PBE gives ordered W0.5Mo0.5SSe (P-6m2) (uniaxial strain ∥ [1-100]: +0.5%) a me* of 0.63 m_e.

r2SCAN gives K2SbNbO6 (Pm) (+3% shear strain between [100] and [010]) a me* of 0.27 m_e.

r2SCAN predicts that ScAl3O6 (R3) has a me* of 2.66 m_e.

LDA gives ordered MgSn0.5Si0.5O3 (R3) (uniaxial strain ∥ [0001]: +3%) a me* of 0.36 m_e.

r2SCAN gives InGaAl2S5O (P1) (+3% biaxial strain in the (001) plane, other dimensions held) a me* of 0.22 m_e.

PBEsol gives Ga4Br7 (R-3m) a me* of 0.47 m_e.

LDA predicts that PbPSe3 (P21/c) (remark: doubtful: the k-points may have missed a band edge, or a crossing of bands) has a me* of 0.73 m_e.

r2SCAN gives LaSbSc2O6 (R32) (at a pressure of 4 GPa) a me* of 0.45 m_e.